Li6Nb5WOF35 [P1]
functional: optB86b-vdW
formation energy: -3.11 eV atom⁻¹

Ta5MoTe4 [Cmmm]
functional: LDA
shear modulus: 32 GPa
modulus of elasticity: 84 GPa

Y5Ni6Pd6 [Imm2]
functional: r²SCAN
remark: the magnetic order is undecided
magnetization M: 0.04 μB/atom

CaYHf8C3N7 [R3m]
functional: r²SCAN
volumetric mass density: 11.35 g/cm3
E_compound − E_competing phases: 5 meV per atom
E_coh per atom: 7.41 eV atom⁻¹
DOS(EF): 0.19 per eV per atom

Ta3SiB4 [Pmmm]
functional: a learned potential
energy of the lowest competing structure found in a search relative to this crystal (both relaxed with a machine-learning potential, not DFT): -95 meV per atom

LiTlO2 [P-3m1]
functional: r2SCAN+rVV10
volumetric mass density: 8.30 g/cm3
E_coh per atom: 3.59 eV atom⁻¹

TlBO3 [R-3c]
functional: r²SCAN
V/N: 11.5 A^3/atom

Bi3InO6 [Ia-3]
functional: HSE
calculated direct gap Eg^dir: 3.41 eV

AlGe14As [R3m]
functional: r²SCAN
V/N: 23.0 A^3/atom

Pb2HfSnO6 (11-23) [R3]
functional: r²SCAN
remark: perhaps lowered by a distortion
surface energy σ: 1.25 J m⁻²

Li2Ba3Cu2MgGe2SiS12 [P1]
functional: r²SCAN
volumetric mass density: 3.50 g/cm3
E_compound − E_competing phases: 46 meV per atom
E_coh per atom: 4.19 eV atom⁻¹

MnTi3O8 [P-4m2]
functional: HSE
remark: the magnetic order is undecided
maximum local magnetic moment: 2.61 Bohr magnetons
spontaneous magnetization: 0.26 T
E(lowest non-FM order) − E(FM): 0.0 meV per magnetic atom

Cu2ZnSiS4 (CZSiS) [C2/m]
functional: r2SCAN+rVV10
volumetric mass density: 3.94 g/cm3
E_coh per atom: 3.99 eV atom⁻¹
measured: Cu2ZnSiS4 (α, orthorhombic): density 3.964 g/cm³ (X-ray density)

Li2LaInSe4 [I-42m]
functional: an optimally tuned hybrid (PBE-based, with a spin-orbit correction)
calculated band gap indirectness (E_dir − Eg) from the optimally tuned hybrid: 0.46 eV

beta-calcium chromite
functional: r2SCAN+U
shear modulus: 115 GPa
modulus of elasticity: 288 GPa

NaWO3 [Pm-3m]
functional: r²SCAN
shear modulus: 114 GPa
modulus of elasticity: 294 GPa